Formula & Case & Theory & Bader effective charge of an individual As atom at a distance of 1.8 Å from the defect center [e] & 2-atom average of the Ga net atomic charge (Bader) at 1.9 Å from the defect center [e] & 3-atom average of the As net atomic charge (Bader) at 3.4 Å from the defect center [e] & 2-atom average of the Ga net atomic charge (Bader) at 3.4 Å from the defect center [e] & Bader effective charge of an individual As atom at a distance of 3.5 Å from the defect center [e] & 2-atom average of the Ga net atomic charge (Bader) at 3.8 Å from the defect center [e] \\
\hline
zincblende gallium monoarsenide & N interstitial (N_{i}), q = -1 & r²SCAN & 0.00 & 0.94 & -0.67 & 0.61 & -0.67 & 0.67 \\